First-principles data

r2SCAN+rVV10//rev-vdW-DF2 predicts that the CH₃CCH₂(a) → CH₃CCH(a) + H(a) step on the C49-TiSi₂(021) slab terminated by Si (bulk cell with a < c < b) (remark: not checked against measurements) has a surface reaction energy ΔE, each adsorbate in its own cell of -0.15 eV.

rev-vdW-DF2//r2SCAN+rVV10 gives the etch step (*Si)SiBr3 + Br(g) → *Si• + SiBr4(g) (Br• breaking the last Si-Si back bond) on (111) surface of silicon with one H atop every top-layer Si atom (1.15 nm² cell) (remark: not checked against measurements; its electronic state is in doubt; without the halogen atom's spin-orbit coupling) an energy of the adsorbed product state with respect to the separated reactants of -1.22 eV.

rev-vdW-DF2//r2SCAN+rVV10 predicts that the reaction MoO2Cl2 → MoO2Cl* + Cl* at a full inhibitor layer of acetic acid (bound by AcOH → C2H3O* + O* + ½ H2; 3.9 per nm²) on bare Mo(110) surface (1.54 nm² cell) (remark: not checked against measurements) has a ΔE_rxn (separated reactants → adsorbed products) of -1.00 eV.

RPBE//r2SCAN+rVV10 predicts that the etch step HBr(g) → Br (on 2 Hf) + H (on 1 O) (HBr splitting its H-Br bond, starting over Hf and O) on bare m-HfO₂(001) surface (1.06 nm² cell) (remark: not checked against measurements; the surface is metastable, as it has a lower form) has a reaction energy referenced to the separated reactants of -0.92 eV.

r2SCAN+rVV10 predicts that the reaction Zr(NMe2)4 → C8H23N4Zr* + H* (by C-H scission; Zr(NMe2)4 = tetrakis(dimethylamido)zirconium) at a full inhibitor layer of acetic acid (bound by AcOH → C2H3O2* + ½ H2; 7.4 per nm²), less one molecule per cell, on bare W(110) surface (1.48 nm² cell) (remark: not checked against measurements; a product has no bond to the surface, and might desorb) has a ΔE_rxn (separated reactants → adsorbed products) of 0.47 eV.

r2SCAN+rVV10//rev-vdW-DF2 predicts that O₂(ads) → 2 O(ads) on Ru(0001) covered with 2.9 C₂H₅ nm⁻² (1.02 nm² cell) (remark: not checked against measurements; an adsorbed state may be short-lived; it may split as it lands; the search may have missed a lower arrangement of the layer) has a surface reaction energy ΔE, each adsorbate in its own cell of -4.08 eV.

rev-vdW-DF2//r2SCAN+rVV10 predicts that the etch step HF(g) → F (on 1 Zr) + H (on 1 O) (HF splitting its H-F bond, starting over Zr and O) on bare monoclinic ZrO2(001) (1.07 nm² cell) (remark: not checked against measurements; the surface is metastable, as it has a lower form) has a ΔE_rxn from isolated reactants to product of -2.73 eV.

r2SCAN+rVV10//rev-vdW-DF2 gives the reaction (Cp)* → CHCHCHCHCH* on Si-terminated CoSi2(111) (remark: not checked against measurements) a surface reaction energy ΔE, each adsorbate in its own cell of -0.16 eV.

r2SCAN+rVV10//rev-vdW-DF2 gives loss of one Cl atom from adsorbed SiClF₂ to the surface, forming SiF₂* and Cl*, on Si-terminated NiSi₂(111) (remark: not checked against measurements) a surface reaction energy ΔE, each adsorbate in its own cell of 0.27 eV.

optB88-vdW//r2SCAN+rVV10 predicts that the reaction MoO2Cl2 → MoO2Cl* + Cl* at a full inhibitor layer of thiophene (bound by thiophene → C4H3S* + ½ H2; 3.9 per nm²) on bare TiN(100) (1.78 nm² cell) (remark: not checked against measurements; its electronic state is in doubt; other bonds change too) has a ΔE_rxn (separated reactants → adsorbed products) of -1.86 eV.

ωB97M-V//r2SCAN+rVV10 gives the reaction N-H* + MoO2Cl2 → N-MoOCl2(OH)* on NH₂/NH₃-terminated AlN(0001), with NH₂ on 3/4 and NH₃ on 1/4 of the topmost Al atoms (1.00 nm² cell) (remark: not checked against measurements; other bonds change too; the polar slab has an unscreened field) a ΔE_rxn (separated reactants → adsorbed products, surface annealed) of -1.13 eV.

optB88-vdW//rev-vdW-DF2 predicts that HCN* dissociation to CH* + N* on the NiAl(110) surface exposing both Al and Ni (remark: not checked against measurements) has a surface reaction energy ΔE, each adsorbate in its own cell of -0.18 eV.

ωB97M-V//r2SCAN+rVV10 with a CCSD(T) cluster correction predicts that the reaction O-H* + O-SiCl3* → (O)2SiCl2* + HCl (later ligand exchange; following O-H* + SiCl4 → O-SiCl3* + HCl; the grafted Si is bonded to one O of the surface) on amorphous SiO₂ with 4.1×10¹⁴ OH/cm² (1.45 nm² cell) (remark: not checked against measurements; one patch of a glass that a learned potential made) has a reaction energy to the separated products of 0.26 eV, a ΔE_rxn (adsorbed products, before desorption) of 0.05 eV and an energy cost of desorbing the gaseous product from the surface of 0.21 eV.

RPBE//rev-vdW-DF2 predicts that the reaction AlHCl2* → AlHCl* + Cl* on Al-terminated RuAl(100) (remark: this method puts whole depositions too far uphill) has a surface reaction energy ΔE, each adsorbate in its own cell of 0.31 eV.

optB88-vdW//rev-vdW-DF2 predicts that Cp ligand loss from Al(N(CH₃)₂)(Cp)* to give Al(N(CH₃)₂)* and adsorbed Cp on Al/Ir-terminated IrAl(110) (remark: this method puts whole depositions too far uphill) has a surface reaction energy ΔE, each adsorbate in its own cell of -0.01 eV.

rev-vdW-DF2 predicts that the reaction SiCl2F2* → SiClF2* + Cl* on Ni-terminated δ-Ni2Si(100) (axes b < a < c) (remark: not checked against measurements) has a surface reaction energy ΔE, each adsorbate in its own cell of -1.13 eV.